β-gallium oxide, P in an interstitial position, q = +5, defect density 1×10²⁰ cm⁻³, without phonon-carrier scattering, orientational average | PBEsol (partly with r²SCAN force constants) + T-matrix and Boltzmann transport (remark: the same calculation in r2SCAN missed its lab check on dopants that give free carriers; the defect's scattering is probably a little low; rough, as a distortion around the defect is nearly unstable) | lattice thermal conductivity at 300 K (with only the defect's force-constant change, as if it had no mass) 7.95 W/(m K)
cassiterite (tin dioxide), O-site As, q = +3, As relaxed off-site to a vacancy–interstitial-like geometry, no electron–phonon scattering, defect density 1e20 cm⁻³, isotropic average | HSE06 (partly with r²SCAN force constants) + T-matrix and Boltzmann transport (remark: the same calculation in r2SCAN missed its lab check on dopants that give free carriers; the defect's scattering is probably a little low) | lattice thermal conductivity at 300 K (free paths limited by boundaries to 20 nm) 8.01 W/(m K) | lattice thermal conductivity at 300 K (free paths limited by boundaries to 100 nm) 11.7 W/(m K) | lattice thermal conductivity at 300 K (free paths limited by boundaries to 1000 nm) 16.2 W/(m K)
bromellite (beryllium oxide), Be-site Sb, q = +3, defect density 1×10²⁰ cm⁻³, without phonon-carrier scattering, orientational average | r²SCAN + T-matrix and Boltzmann transport (remark: this method missed its lab check on dopants that give free carriers; the defect's scattering is probably a little low; its structure depends on the supercell's size) | lattice thermal conductivity at 300 K (with only the defect's force-constant change) 146 W/(m K)
cubic zinc telluride, Te-site P, -1 charge state, 1 × 10²⁰ defects per cm³, excluding phonon scattering by free carriers | r²SCAN + T-matrix and Boltzmann transport (remark: this method missed its lab check on dopants that give free carriers) | lattice thermal conductivity at 300 K (with only the defect's mass change) 15.4 W/(m K)
ZnInGaO4 (R3m), Ba on In's site, ordered model, charge -1, no free-carrier scattering, 1e20 defects/cm³, averaged over directions | r²SCAN + T-matrix and Boltzmann transport (remark: this method missed its lab check on dopants that give free carriers; the real, disordered material conducts heat much less well) | lattice thermal conductivity at 300 K (with only the defect's mass change) 23.7 W/(m K)
ZB indium phosphide, Ni in an interstitial position, charge state +1, 1 unpaired electron, free-carrier scattering neglected, defect concentration 1 × 10²⁰ cm⁻³ | r²SCAN + T-matrix and Boltzmann transport (remark: this method missed its lab check on dopants that give free carriers; the defect's scattering is probably a little low; leaves out scattering by the defect's spin or reorientation) | lattice thermal conductivity at 300 K (with only the defect's force-constant change, as if it had no mass) 29.1 W/(m K)
zinc-blende AlAs (F-43m), interstitial P, charge -1, no free-carrier scattering | r²SCAN + T-matrix and Boltzmann transport (remark: this method missed its lab check on dopants that give free carriers; the defect's scattering is probably a little low) | lattice thermal conductivity at 300 K (1e17 defects/cm³) 100 W/(m K) | lattice thermal conductivity at 300 K (1e18 defects/cm³) 96.1 W/(m K) | lattice thermal conductivity at 300 K (1e19 defects/cm³) 72.7 W/(m K) | lattice thermal conductivity at 300 K (1e20 defects/cm³) 31.1 W/(m K) | lattice thermal conductivity at 300 K (1e21 defects/cm³) 10.4 W/(m K)
wurtzite AlN (P63mc), W on Al's site, charge +2, 1 unpaired electron, no free-carrier scattering, averaged over directions | HSE06 (partly with r²SCAN force constants) + T-matrix and Boltzmann transport (remark: the same calculation in r2SCAN missed its lab check on dopants that give free carriers; the defect's scattering is probably a little low; leaves out scattering by the defect's spin or reorientation; from a small supercell, whose images affect the defect strongly; the force constants are rough) | lattice thermal conductivity at 300 K (1e17 defects/cm³) 336 W/(m K) | lattice thermal conductivity at 300 K (1e18 defects/cm³) 311 W/(m K) | lattice thermal conductivity at 300 K (1e19 defects/cm³) 225 W/(m K) | lattice thermal conductivity at 300 K (1e20 defects/cm³) 90.8 W/(m K)
zinc-blende GeSi (F-43m), Au on Si's site, ordered model, charge +1, no free-carrier scattering | r²SCAN + T-matrix and Boltzmann transport (remark: this method missed its lab check on dopants that give free carriers; rough, as its electronic state depends on the k-points; the real, disordered material conducts heat much less well; sensitive to a small gap between the defect's levels) | lattice thermal conductivity at 300 K (1e17 defects/cm³) 121 W/(m K) | lattice thermal conductivity at 300 K (1e18 defects/cm³) 96.6 W/(m K) | lattice thermal conductivity at 300 K (1e19 defects/cm³) 56.8 W/(m K) | lattice thermal conductivity at 300 K (1e20 defects/cm³) 18.8 W/(m K)
beta-silicon nitride, N-site S, isotropic average, defects of charge -1 at the N(2c) site on the C3 axis, excluding scattering by free carriers | r²SCAN + T-matrix and Boltzmann transport (remark: this method missed its lab check on dopants that give free carriers; the defect's scattering is probably a little low; this method makes the pure crystal's conductivity far too high) | lattice thermal conductivity at 300 K (1e17 defects/cm³) 205 W/(m K) | lattice thermal conductivity at 300 K (1e18 defects/cm³) 201 W/(m K) | lattice thermal conductivity at 300 K (1e19 defects/cm³) 176 W/(m K) | lattice thermal conductivity at 300 K (1e20 defects/cm³) 103 W/(m K) | lattice thermal conductivity at 300 K (1e21 defects/cm³) 42.9 W/(m K)
C (carbon) (Fd-3m), Ar in an interstitial position, neutral charge state, defect density 1×10²⁰ cm⁻³ | r²SCAN + T-matrix and Boltzmann transport (remark: this method missed its lab check) | lattice thermal conductivity at 300 K (free paths limited by boundaries to 20 nm) 58.9 W/(m K) | lattice thermal conductivity at 300 K (free paths limited by boundaries to 100 nm) 147 W/(m K) | lattice thermal conductivity at 300 K (free paths limited by boundaries to 1000 nm) 276 W/(m K)
zinc-blende GaSb (F-43m), Na on Ga's site, charge -2, Na relaxed off the site, like an interstitial beside a vacancy, no free-carrier scattering, 1e20 defects/cm³ | PBEsol (partly with r²SCAN force constants) + T-matrix and Boltzmann transport (remark: the same calculation in r2SCAN missed its lab check on dopants that give free carriers; the defect's scattering is probably a little low; from a small supercell, whose images affect the defect strongly; the host's gap nearly or wholly closes in this functional) | lattice thermal conductivity at 300 K (with only the defect's force-constant change) 9.47 W/(m K)